Simulation summary

formula & symmetry & functional & maximum spin magnetic moment on a single atom [μB] \\
\hline
K2NaUCl6 & Fm-3m & HSE06 & 2.667 \\
MgVO3 & Cmcm & LAK & 1.022 \\